DFT results

1. platinum silicide Pt4Si [#51]: r2SCAN (remark: the magnetic order is undecided) net spin moment 0.0 μ_B/atom